Simulation summary

formula; symmetry; case; functional; remark; result
a-InGaZnO4 with OH coverage of 6.9 nm⁻²; -; O atom (bonded to O and Ga of the surface) of adsorbed atomic O, adsorption density 0.86 nm⁻²; r2SCAN ΔSCF on r2SCAN+rVV10 geometries; "its lab check passed, but had no case like this; one small patch, and a learned potential made the glass; the surface is metastable, as it has a lower form; a bond of the surface opens"; initial-state part of the O 1s shift (relative to the substrate's own line) 0.99 eV
clean α-Al2O3(0001); -; O atom (bonded to O and Al of the surface) of adsorbed atomic O, adsorption density 0.73 nm⁻²; r2SCAN ΔSCF on r2SCAN+rVV10 geometries; -; initial-state part of the O 1s shift (relative to the substrate's own line) 1.63 eV
monoclinic hafnium oxide; P21/c; Ti–O defect pair (Ti_Hf–O_i), charge +2, atom: O with 2 O at 1.46 to 1.49 Å, 1 Ti at 2.20 Å and 1 Hf at 2.70 Å, part of the defect; r2SCAN ΔSCF; such values missed their lab check; initial-state part of the O 1s shift (relative to the mean over O's sites in the perfect crystal) 6.00 eV
hydroxylated m-ZrO2(-111) at a bridging OH coverage of 4.5 nm⁻²; -; "O atom (bonded to Ru, and to Zr of the surface; one of 2 alike) of intact adsorbed RuO4, adsorption density 0.75 nm⁻²"; r2SCAN ΔSCF on r2SCAN+rVV10 geometries; "its lab check passed, but had no case like this; a bond of the surface opens"; initial-state part of the O 1s shift (relative to the substrate's own line) 1.48 eV
low-cristobalite SiO2 (101) facet carrying trimethylsilyloxy groups at 2.4/nm² and OH at 2.4/nm²; -; "O atom (in O3; bonded to 2 O) of reacted O3 (turned into CH3O3 (with CH3 from the slab, on Si)), adsorption density 0.61 nm⁻²"; r2SCAN ΔSCF on r2SCAN+rVV10 geometries; "its lab check passed, but had no case like this; one of several forms of this termination; other products may be lower"; initial-state part of the O 1s shift (relative to the substrate's own line) 3.07 eV
SiO2 on 4H-SiC(0001) and (000-1) (model 3); -; "O atom (bonded to 2 Si at 1.60 to 1.67 Å with an angle of 148°; 3.4 Å from the defect's centre; 1.6 Å into the amorphous SiO2 from the interface at the C face (000-1) of 4H-SiC) at interstitial C (charge -1; spin moment 1 μB; 0.4 Å into the amorphous SiO2 from the interface at the C face (000-1) of 4H-SiC) in a stack"; PBEsol ΔSCF on HSE06 geometries; "atoms' shifts narrowly missed their lab check; one small model of the interface; a lower structure may be missing"; "initial-state part of the O 1s shift (relative to the mean line inside the amorphous SiO2 without the defect) -1.08 eV; final-state (screening) part of the O 1s shift (relative to the mean line inside the amorphous SiO2 without the defect) -0.73 eV"
hydroxylated wurtzite ZnO(0001), with 5.6 bridging OH per nm²; -; "O atom (in ClMoO2; bonded to Mo) of the adsorbed product of the step O-H* + MoO2Cl2 → O-MoO2Cl* + HCl, coverage 0.92 per nm²"; r2SCAN ΔSCF on r2SCAN+rVV10 geometries; "its lab check passed, but had no case like this; the slab has an unscreened polarization field; the slab's own field lowers the top's lines by roughly 0.2 eV against the substrate's; the product may have lower forms"; initial-state part of the O 1s shift (relative to the substrate's own line) 0.71 eV
HfO2/SiO2 on Si(001) (model 2); -; "O atom (bonded to 2 Si at 1.64 to 1.65 Å with an angle of 152°; 1.6 Å from the defect's centre; 0.1 Å into the Si from the Si/SiO2 interface at the channel's lower face) at a Si dangling bond (backed by two Si and one O) (charge 0; spin moment 1 μB; 0.6 Å into the Si from the Si/SiO2 interface at the channel's lower face) in a stack"; PBEsol ΔSCF on HSE06 geometries; "atoms' shifts narrowly missed their lab check; one small model of the interface"; "initial-state part of the O 1s shift (relative to the same atom without the defect) 0.09 eV; final-state (screening) part of the O 1s shift (relative to the same atom without the defect) -0.18 eV"
clean (110) surface of NiAl; -; "O atom (bonded to C; one of 4 alike) of intact adsorbed Cr(CO)6, adsorption density 1.08 nm⁻²"; r2SCAN ΔSCF on r2SCAN+rVV10 geometries; "not checked against measurements; at best metastable, as a reacted form is lower"; initial-state part of the O 1s shift (relative to O bonded to C in gaseous Cr(CO)6, after adding the adsorbate-free surface's work function) 0.12 eV
SiO2 on Si(001) under 1.5% biaxial tension; -; "O atom (bonded to 2 Si at 1.61 to 1.64 Å with an angle of 165°; 1.6 Å from the defect's centre; 0.3 Å into the amorphous SiO2 from the interface) at a Si dangling bond (backed by two Si and one O) (charge 0; spin moment 1 μB; 0.8 Å into the Si from the interface) in a stack"; PBEsol ΔSCF on HSE06 geometries; "atoms' shifts narrowly missed their lab check; one small model of the interface"; "initial-state part of the O 1s shift (relative to the same atom without the defect) 0.18 eV; final-state (screening) part of the O 1s shift (relative to the same atom without the defect) -0.23 eV"
C (carbon); Fd-3m; substitutional O dopant (O_C), charge +2, atom: O with 4 C at 1.67 Å, part of the defect; r2SCAN ΔSCF; such values missed their lab check; initial-state part of the O 1s shift (relative to interstitial O at charge 0) 6.72 eV
amorphous Si3N4 (NH2: 4.3 nm⁻², NH: 4.3 nm⁻²); -; "O atom (in O2; bonded to O, and to N of the surface) of reacted O2 (split into O (on N) and O (on Si)), adsorption density 0.86 nm⁻²"; r2SCAN ΔSCF on r2SCAN+rVV10 geometries; "not checked against measurements; one small patch, and a learned potential made the glass; the surface is metastable, as it has a lower form; other products may be lower"; initial-state part of the O 1s shift (relative to O bonded to 2 H in gaseous H2O) 1.42 eV
Si(100)-p(2×2) (clean, buckled dimers); -; "O atom (in ClMoO2; bonded to Mo, and to Si of the surface) of the adsorbed product of the step MoO2Cl2 → MoO2Cl* + Cl*, adsorption density 0.85 nm⁻²"; r2SCAN ΔSCF on r2SCAN+rVV10 geometries; "not checked against measurements; the product may have lower forms"; initial-state part of the O 1s shift (relative to O bonded to Mo in gaseous MoO2Cl2) -0.73 eV
adsorbate-free hexagonal La2O3(0001); -; "surface O atom (bonded to H and 3 La; donating an H bond to O; 0.4 Å above the adsorbate-free surface's top heavy atom) beside reacted MeOH (split into CH3O (on La) and H (on La and O)), adsorption density 0.83 nm⁻²"; r2SCAN ΔSCF on r2SCAN+rVV10 geometries; "its lab check passed, but had no case like this; the substrate's O line converged slowly; other products may be lower"; initial-state part of the O 1s shift (relative to the substrate's own line) 1.06 eV
o-Hf0.5Zr0.5O2(100) on a-SiO2; -; "O atom (bonded to 1 Si at 1.68 Å, 1 Zr at 2.06 Å and 1 Hf at 2.26 Å; 2.1 Å from the defect's centre; 0.1 Å into the amorphous SiO2 from the interface) at an O vacancy (charge -1; spin moment 1 μB; 0.3 Å into the orthorhombic Hf0.5Zr0.5O2 from the interface) in a stack"; PBEsol ΔSCF on HSE06 geometries; "atoms' shifts narrowly missed their lab check; one small model of the interface; the alloy is an ordered stand-in; includes this model's interface dipole"; "initial-state part of the O 1s shift (relative to the mean line inside the orthorhombic Hf0.5Zr0.5O2 without the defect) -0.40 eV; final-state (screening) part of the O 1s shift (relative to the mean line inside the orthorhombic Hf0.5Zr0.5O2 without the defect) 0.30 eV"
Ge(100)-p(2×2) (clean, buckled dimers); -; "O atom (in ClMoO2; bonded to Mo, and to Ge of the surface) of the adsorbed product of the step MoO2Cl2 → MoO2Cl* + Cl*, adsorption density 0.78 nm⁻²"; r2SCAN ΔSCF on r2SCAN+rVV10 geometries; "not checked against measurements; the product may have lower forms"; initial-state part of the O 1s shift (relative to O bonded to Mo in gaseous MoO2Cl2) -0.78 eV
Si0.5Ge0.5(100), with OH on each dimer's Si and H on its Ge, on alternate sides of the row; -; "O atom (in ClMoO2; bonded to Mo; accepting an H bond from O; one of 2 alike) of the adsorbed product of the step O-H* + MoO2Cl2 → O-MoO2Cl* + HCl, coverage 0.82 per nm²"; r2SCAN ΔSCF on r2SCAN+rVV10 geometries; "not checked against measurements; one random arrangement of the alloy; the product may have lower forms"; initial-state part of the O 1s shift (relative to O bonded to Mo in gaseous MoO2Cl2) -0.66 eV